Computed values

CaLa2Pt2 (P4/mbm, no. 127), (100) slab, 7.9 Å slab by r²SCAN => WF 2.7 eV